DFT results

β-Ga2O3 [C2/m], interstitial P, charge +5 | DFT-r2SCAN (remark: rough, as a distortion around the defect is nearly unstable) | P–O stretching force constant for the nearest O atom: 33.0 eV/Å² | radial force constant k_r between P and each of the 2nd to 3rd closest neighbouring O atoms: 27.9 eV/Å² | spring constant along the line from phosphorus to the 4th closest oxygen atom: 26.5 eV/Å²